With GIPAW in r2SCAN-L, on the structure from r2SCAN, we obtain for anticotunnite Li$_{2}$O (element: Li) a mean shift of ⁷Li of 2.7 ppm and a largest span of ⁷Li's shielding of 4.9 ppm.